| Crystal | System | Method | Remark | ¹⁷O Fermi contact term [MHz] | Smallest-magnitude principal value of the ¹⁷O hyperfine tensor [MHz] | ¹⁷O hyperfine tensor eigenvalue of second-largest magnitude [MHz] | ¹⁷O HFC tensor principal value of greatest magnitude [MHz] |
|---|---|---|---|---|---|---|---|
| underdense amorphous InGaZnO4 of density 5.24 g/cm³ | O atom (neighbours Ga at 1.93 Å (which has 5 O), In at 2.15 Å (4 O), In at 2.19 Å (6 O), In at 2.21 Å (5 O); 3.16 Å from the defect) at an O vacancy (charge +1; the missing O was bonded to 1 In, 1 Ga and 1 Zn; nearest metals In at 2.3 Å, Zn at 2.6 Å, Zn at 2.8 Å, Ga at 2.9 Å and In at 3.1 Å) | HSE06 on r2SCAN geometries | not checked against measurements; a learned potential made the glass; it may ionize in a larger cell; this form is never the stable one in HSE06 | -98.0 | -89.0 | -90.0 | -116 |
| amorphous phase of In-Ga-Zn-O with 1:2:1 cation stoichiometry | O atom (neighbours Ga at 1.86 Å (which has 4 O), Zn at 1.89 Å (5 O), Ga at 1.92 Å (3 O), Zn at 2.41 Å (5 O); 2.72 Å from the defect) at an O vacancy (charge +1; the missing O was bonded to 2 Ga and 1 Zn; nearest metals Ga at 1.6 Å, Zn at 2.6 Å, Ga at 2.7 Å, Ga at 2.9 Å and Ga at 3.1 Å) | HSE06 on r2SCAN geometries | not checked against measurements; a learned potential made the glass; this form is never the stable one in HSE06 | -76.5 | -65.3 | -65.7 | -98.5 |